Computed values

NaAlSnPbO6 in R3 was studied in hybrid DFT (HSE06), where its maximum zone-centre vibrational frequency of the computational cell equals 711.9 cm^-1 and its mixing energy relative to NaAlPb2O6 and NaAlSn2O6 in the R3 structure equals -7.555 meV atom⁻¹.
LaRh2NiB in P4/mmm was studied in PET-OMat-S (machine-learned potential), where its maximum zone-centre vibrational frequency of the computational cell equals 591.2 cm^-1.
Within PBE0-1/3, Mg2NiO3 in Immm (-1.5% [100] uniaxial strain, lateral dimensions fixed) is found to have a maximum zone-centre vibrational frequency of the computational cell of 605.3 cm^-1, a max. atomic spin moment m_s of 1.754 μB, a strain energy E_s of 2.429 meV atom⁻¹ and a uniaxial stress σ (positive in tension) of -5.789 GPa.
Cs2Ag2HfSeS3 in P1 was studied in hybrid DFT (HSE06), where its maximum zone-centre vibrational frequency of the computational cell equals 366.6 cm^-1 and its mixing energy relative to Cs2Ag2HfSe4 and Cs2Ag2HfS4 in the C222 structure equals 0.507 meV atom⁻¹.